Calculations on the second transition state in the aqueous cleavage of the Ga-O bond of GaCl2(H2O)-OGa(OH)2(H2O) (a cluster model of Ga2O3) by HF2⁻ (3 further explicit waters, etchant at 1 mol/L, a path on which the metal first binds the new group; at this point: Ga-F forms and H transfer) with B3LYP-D4/C-PCM yield a Ga-O bond distance (bond to the leaving group) of 1.890 Å, a magnitude of the imaginary vibrational frequency of 103 cm⁻¹, a bond-forming Ga–F distance of 2.450 Å and an angle between the forming bond and the leaving-group bond of 79 degrees.